DFT results

compound & symmetry & case & lab value & functional & remark & result \\
\hline
AgCuGa2Se2Te2 & C2 & - & - & DFT-PBEsol & - & calculated HOMO-LUMO gap 0.134 eV \\
trigonal Ru$_4$IrNi$_2$ & P3m1, No. 156 & platinum at the ruthenium position (PtRu) (site 5 of 8), 4.17% Pt & - & HSEsol & - & mean density of states in a window of roughly ±0.4 eV centred on E$_F$ 0.672 states/eV per atom \\
cubic ordered In$_{0.25}$Ga$_{0.75}$As & Pm-3m, No. 221 & - & - & MS-B86bl & doubtful: the cell and its end members may not have kept one structure & energy of mixing ΔE$_{mix}$ (reference states: InAs and GaAs, both in space group Fm-3m) 35.55 meV atom⁻¹ \\
tetragonal Cu$_2$HgI$_4$ & P-42m, No. 111 & gallium at the mercury position (GaHg), 1 in 4 & - & DFT (r2SCAN) & - & M$_{tot}$ per cell 0.926 μ_B; largest local magnetic moment (spin contribution) 0.219 μ_B \\
Au3In4Sn2 & I-4m2 & (100) surface, 9.3 Å film & - & DFT-PBEsol & - & calculated E$_g$ 0.0 eV \\
cubic TiMnFeAl (110) & F-43m, No. 216 & 4.1 Å film & - & GAM & doubtful: it includes the strain energy of another functional's geometry & surface energy per unit area 2.4 J/m² \\
triclinic Ga$_2$Al$_2$N$_3$As & P1, No. 1 & germanium at the arsenic position (GeAs) (next to 1 Al and 3 Ga), 1 in 4 & - & r2SCAN+D3(BJ)-ATM & - & mean density of states in a window of roughly ±0.4 eV centred on E$_F$ 0.044 states/eV per atom \\
monoclinic La$_3$Cu$_2$Zn$_7$ & C2/m, No. 12 & - & - & MACE-MPA-0 (machine-learned potential) & - & frequency of the lowest Γ-point optical mode (negative values denote imaginary frequencies) 61.56 cm^-1 \\
tetragonal Fe$_3$PtNi$_2$ (110) & P4/mmm, No. 123 & 3.6 Å film & - & DFT-PBEsol & - & surface energy per unit area 2.5 J/m² \\
rhombohedral Na$_2$LiIrCl$_6$ & R3, No. 146 & lead at the sodium position (PbNa) (site 1 of 2), 1 in 8 & - & DFT (LDA) & - & M$_{tot}$ per cell 0.997 μ_B; largest local magnetic moment (spin contribution) 0.164 μ_B \\
hexagonal SrAg$_2$Al$_3$ & P6/mmm, No. 191 & copper at the silver position (CuAg), 1 in 12 & - & hybrid DFT (HSE06) & - & substitutional energy 0.0 eV \\
SnS & I4/m & (110) surface, 11.8 Å film & bulk SnS (orthorhombic distorted rocksalt): band gap 1.1 eV & hybrid DFT (HSE06) & - & calculated E$_g$ 2.0 eV \\